Computed values

intermetallic PtRhIn4 [P4/mmm] (superlattice, 1/1 stacking) was studied in MS0 (remark: doubtful: it includes the strain energy of another functional's geometry), where its ΔE_f equals -0.45 eV/atom.